Computed values

Crystal; Space group; System; Functional; Remark; Result; observed
W₂Mo₂S₅Se₃; Cm, monoclinic; -; GFN1-xTB (tight binding); -; volume 18.0 Å^3/atom; -
Hf2Nb; P-3m1; at 4 GPa; PBE; -; density of states N(E) averaged over approximately EF ± 0.2 eV 0.970 states/eV per atom; -
SnGe₂SiO₈; Imm2, orthorhombic; +3% biaxial strain in the (100) plane; HSE06+D3(BJ); -; theoretical smallest valence-to-conduction band gap at the same k-point 3.009 eV; -
Nb₃CoPd₂Ge₃; Amm2, orthorhombic; -; optB88-vdW; -; density of states N(E) averaged over approximately EF ± 0.2 eV 0.811 states/eV per atom; -
Sb₄PAs₃; Pmm2, orthorhombic; on the lattice of In4PAs3; r²SCAN; -; "nearest-neighbor distance averaged over all atoms 2.653 Å; mean distance between the antimony site and the 4 closest atoms 2.736 Å"; -
CuZnAlP₂; Pmmm, orthorhombic; on the lattice of CuZnAlAs2; PBE+D3(BJ); -; DOS at the Fermi level 0.474 states/eV per atom; -
HfVO₄; Cmmm, orthorhombic; -1.5% uniaxial strain along [001]; PET-OMat-S (machine-learned potential); -; "E_strain 2.619 meV/atom; stress along the uniaxial loading direction (positive for tension) -4.912 GPa"; -
FeCoPtNi; Pmmm, orthorhombic; +0.8% uniaxial strain along [001]; PBEsol; -; "density of states N(E) averaged over approximately EF ± 0.2 eV 0.723 states/eV per atom; spin polarisation of the electronic states near the Fermi level -46.48 %; largest atomic spin magnetic moment 2.886 μ_B; E_strain 0.470 meV/atom"; -
GaAl₃S₆; R3, rhombohedral; +1.6% biaxial strain in the (0001) plane; GW (G₀W₀@PBE); -; theoretical energy gap 2.81 eV; -
B1 titanium monocarbide; -; +1% biaxial strain in the (111) plane; PBEsol; -; lowest optical-branch frequency at the BZ center (negative for an imaginary mode) 514.1 cm^-1; -
thallium metal; P6₃/mmc, hexagonal; -; PBEsol; -; bulk elastic modulus 36 GPa; bulk modulus = 37.53 GPa (isothermal)
Ga4TeSeS2; -; sheet, +4% biaxial strain in its plane; r²SCAN+D3(BJ); doubtful; hole effective mass mh* harmonically averaged over directions 1.576 m_0; -